Simulation summary

At the PBEsol+U level, Fe2PbO4 in Fd-3m (remark: not the ground state) shows a net magnetic moment of 1.43 μB/atom.
According to PBEsol+U, Ni1 O3 Si1 in R-3 has a net magnetic moment of 0.40 μB/atom.
According to M06-2X, F6 N1 O2 Os1 in Cmmm (at 6 GPa) has a net magnetic moment of 0.30 μB/atom.
According to AM05, Hf3 Mn1 O1 in Pm-3m has a net magnetic moment of 0.49 μB/atom.
At the GGA-PBEsol level, Cd1 Mn6 V3 Zn2 in Cmmm (remark: doubtful) shows a net magnetic moment of 0.73 μB/atom.
At the r2SCAN+SOC level, Co1 Cu5 in Cmmm shows a net magnetic moment of 0.29 μB/atom.
At the HSEsol level, C5 Cr1 Si3 Ti1 in P3m1 shows a net magnetic moment of 0.20 μB/atom.
At the r2SCAN meta-GGA level, Co6 Ga4 Mn1 V1 in C2/m (remark: doubtful) shows a net magnetic moment of 0.59 μB/atom.